Calculated properties

- cubic Cu3S2 in F-43m, No. 216, no spin: r2SCAN meta-GGA density 5.34 g/cm³, cohesive energy 3.77 eV/atom, states at Fermi level 0.701 per eV per atom
- orthorhombic Ag2MnTe2 in Ibam, No. 72: DFT (PBE) calculated band gap 0.00 eV
- cryolite-type sodium hexafluoromanganate(III): r2SCAN+U (remark: the magnetic order is undecided) largest atomic moment 3.30 μB
- Rb4NiO3 in R3: r2SCAN meta-GGA net magnetic moment 0.25 μB per atom
- rhombohedral ordered Cs0.5K0.5I in R-3m, No. 166: HSE06 hybrid DFT calculated band gap 4.94 eV
- tetragonal Ba2LaCu3O6 in P4/mmm, No. 123: r2SCAN meta-GGA formation energy -2.10 eV per atom
- Li4ZnF6 in C2/m: r2SCAN meta-GGA calculated least direct gap 6.93 eV
- trigonal ordered Hf0.5Zr0.5CuP in P-3m1, No. 164: r2SCAN meta-GGA bulk modulus 169 GPa
- hexagonal Ba2CoRuO6 in P63mc, No. 186: r2SCANh net magnetic moment 0.00 μB per atom
- orthorhombic MnCoB in Pnma, No. 62: r2SCAN meta-GGA density 7.25 g/cm³, energy above competing phases 56 meV/atom, cohesive energy 5.04 eV/atom, states at Fermi level 0.48 per eV per atom
- CaMgPb in Pnma: r2SCAN meta-GGA volume 27.7 Å³ per atom
- ZrAuIn in F-43m: DFT (PBE) density 9.71 g/cm³, cohesive energy 4.34 eV/atom
- rhombohedral AlCrO3 in R-3, No. 148: r2SCAN+rVV10 volume 9.0 Å³ per atom
- orthorhombic NiPt(CN)4 in Cmmm, No. 65: r2SCAN meta-GGA volume 17.2 Å³ per atom
- tetragonal Ag2TeI4 in P42/mnm, No. 136: HSE06 hybrid DFT calculated band gap 2.00 eV
- orthorhombic NaGeCl3 in Pnma, No. 62: r2SCAN+rVV10 volume 24.5 Å³ per atom